Simulation summary

Compound	Space group	Theory	Calculated band gap [eV]
Y$_4$GeSe$_3$	I4/mmm	r²SCAN	0.00
La$_2$RhPdGe$_4$	Amm2	r²SCAN	0.00
CrFeAs$_2$	Pnnm	r²SCAN	0.00
NaB12CP	Ima2	HSE	3.40
Mg$_3$CrHf$_2$N$_6$	C2/m	HSE	0.49
Ge$_3$MoF$_9$	Cc	HSE	4.21
V3ZnC	Cmcm	r²SCAN	0.00
Mg3FeSi2O8	P21/c	HSE	3.98
CsGdS$_2$	P6$_3$/mmc	r²SCAN+rVV10	2.54
NaTl$_2$NpCl$_8$	P2/m	HSE	0.29
La$_6$CoRh$_2$	P2$_1$/c	r²SCAN	0.00
FeTe$_6$O$_{13}$	P-1	HSE	2.57
Y$_2$GeSe	I4$_1$/amd	HSE	0.00
BiRhS$_2$	R-3m	HSE	0.00
LiMn$_2$GeO$_6$	P1	HSE	2.01
Rb$_2$MgFeH$_6$	P-3m1	HSE	3.70
ScZrTe$_2$	P4mm	r²SCAN+rVV10	0.00
Ni$_2$MnSbO$_6$	P1	HSE	2.44
Au$_2$InAlSe$_4$	I-4	HSE	0.50
Fe$_2$Si	Cmcm	HSE	0.00
CaTiSb$_2$	R-3m	HSE	0.00
Na$_2$Zn(SO$_4$)$_2$·4H$_2$O	P2$_1$/c	HSE	6.92
AgPa2NbO8	I-4	HSE	3.44
KHgPuS3	Cmcm	HSE	1.92